Simulation summary

Crystal & Theory & Remark & E$_a$ relative to separately adsorbed reactants [eV] \\
\hline
conversion of adsorbed H$_2$O and adsorbed iodine into adsorbed HI and adsorbed OH on Ru(0001) & optB88-vdW//rev-vdW-DF2 & the same calculation in rev-vdW-DF2 missed its lab check; the top lies below the separated reactants or products & 1.80 \\